| Formula | Space group | System | Method | Remark | Result |
|---|---|---|---|---|---|
| HfHCl adsorbed on the Hf/N-terminated HfN(100) surface | - | - | RPBE//rev-vdW-DF2 | the same calculation in rev-vdW-DF2 missed its lab check | ΔE_form with Hf(s) and HCl(g) as reference states -1.55 eV |
| diamond cubic Si | Fd-3m | Sb on Si's site next to interstitial C, charge +2, spin 1/2, about Cs symmetry, nucleus: Si with 4 Si at 2.29 to 2.36 Å, 3.39 Å from the atom with the most spin, mean of 2 alike | r²SCAN on HSE06 geometries | - | net spin within the atom's Voronoi cell 0.035 electrons |
| β-Si3N4(0001) with 6.0 OH and 6.0 NH per nm² | - | tetrakis(ethylmethylamido)hafnium adsorbed, 1.50 nm² cell | transition-state theory on HSE06-D3(BJ)//r²SCAN+rVV10 | not checked against measurements; the slab has a lower form | Arrhenius E_des for intact molecular desorption at 250 °C 1.11 eV; log10[k_des,mol (s⁻¹)] at 150 °C 7.1; log10[k_des,mol (s⁻¹)] at 250 °C 9.6; log10[k_des,mol (s⁻¹)] at 350 °C 11.3; log10[k_des,mol (s⁻¹)] at 450 °C 12.5 |
| La-doped zinc-blende Al0.75Sc0.25N (16.7% of cations replaced) | - | stress-free, one quasi-random Al28Sc12La8N48 cell | GGA-PBEsol | not checked against measurements | total energy relative to the wurtzite structure 77.5 meV per formula unit |